Calculated properties

formula, symmetry, case, method, result
A15 Ta3Au, -, "Re_Au center, 1 out of 8", r2SCAN, mean density of states in a window of roughly ±0.4 eV centred on EF 0.960 states/eV per atom
GeSi2, P63/mmc, "Ga substituting for Si (next to 4 Si), 1 in 24", PBEsol, theoretical E_LUMO − E_HOMO 0.000 eV